{"compound": "rhombohedral Mg2MnAl3S8", "space_group": "R-3m", "method": "r²SCAN", "resistivity times mean free path along worst axis [×10⁻¹⁶ Ω m²]": 152, "spin polarisation of current [%]": 100}
{"compound": "orthorhombic Ti2Pt8Si", "space_group": "Immm", "method": "r²SCAN", "resistivity times mean free path along worst axis [×10⁻¹⁶ Ω m²]": 73.6}
{"compound": "orthorhombic Ca6ZnGa5", "space_group": "Cmmm", "method": "r²SCAN", "resistivity times mean free path along worst axis [×10⁻¹⁶ Ω m²]": 16.9}
{"compound": "monoclinic Sr2Mg3Au2", "space_group": "C2/m", "method": "r²SCAN", "resistivity times mean free path along worst axis [×10⁻¹⁶ Ω m²]": 26.9}
{"compound": "tetragonal Ni9Ge2As", "space_group": "P4/mmm", "method": "r²SCAN", "resistivity times mean free path along worst axis [×10⁻¹⁶ Ω m²]": 30.6}
{"compound": "tetragonal VPd12Bi3", "space_group": "P4/mmm", "method": "r²SCAN", "resistivity times mean free path along worst axis [×10⁻¹⁶ Ω m²]": 32.2, "spin polarisation of current [%]": 0.0}
{"compound": "tetragonal Ni4Rh5", "space_group": "I4/mmm", "method": "r²SCAN", "resistivity times mean free path along worst axis [×10⁻¹⁶ Ω m²]": 8.39, "spin polarisation of current [%]": 18}
{"compound": "tetragonal BaPdAlSi2", "space_group": "I-4m2", "method": "r²SCAN", "resistivity times mean free path along worst axis [×10⁻¹⁶ Ω m²]": 30.3}